First-principles data

Formula & System & Functional & Remark & Oxygen–nitrogen bond length [angstrom] & Harmonic wavenumber of the highest localised defect vibration (host immobilised) [cm⁻¹] & net Bader charge of that oxygen atom [e] & net Bader charge of that nitrogen atom [e] \\
\hline
N_O in amorphous In-Ga oxide (In:Ga = 2:1) & charge +1, as N bonded to an O, with O bonded to In at 2.20 Å, In at 2.28 Å, In at 2.32 Å, and N bonded to Ga at 1.94 Å, In at 2.12 Å, In at 2.16 Å & r²SCAN & a learned potential made the glass & 1.536 & 794 & -0.90 & -0.90 \\